DFT results

the ordered Ge0.2Si0.8(100) surface in #12 (5.6 Å film, hydrogen-capped) was studied in DFT-LDA (remark: doubtful: it includes the strain energy of another functional's geometry), where its surface energy γ relative to the bulk crystal and gas-phase H2 equals 0.018 J/m².